{"compound": "monoclinic HfSnTe4", "space_group": "P2/m, #10", "method": "rev-vdW-DF2", "average nearest-neighbor distance at the 6-coordinate Hf site [Å]": 2.884}
{"compound": "tetragonal ordered SrTi0.5Hf0.5O3", "space_group": "P4/mmm, #123", "method": "PBE", "remark": "doubtful", "average nearest-neighbor distance at the 6-coordinate Hf site [Å]": 2.064}
{"compound": "monoclinic HfSn3S5Se3", "space_group": "Pm, #6", "method": "PBE+D3(BJ)", "average nearest-neighbor distance at the 6-coordinate Hf site [Å]": 2.583}
{"compound": "Hf4S6TeSe", "space_group": "Pm", "method": "PBE+D3(BJ)", "average nearest-neighbor distance at the 6-coordinate Hf site [Å]": 2.600}
{"compound": "monoclinic HfPtS2Se2", "space_group": "P2/m, #10", "method": "PBE+D3(BJ)", "average nearest-neighbor distance at the 6-coordinate Hf site [Å]": 2.585}
{"compound": "trigonal H2Sb2HfO6", "space_group": "P-3m1, #164", "method": "PBE+D3(BJ)", "remark": "doubtful", "average nearest-neighbor distance at the 6-coordinate Hf site [Å]": 2.070}
{"compound": "monoclinic VHfS4", "space_group": "C2/m, #12", "method": "rVV10", "average nearest-neighbor distance at the 6-coordinate Hf site [Å]": 2.537}
{"compound": "NbWHf2O8", "space_group": "Cm", "method": "r2SCAN", "average nearest-neighbor distance at the 6-coordinate Hf site [Å]": 2.074}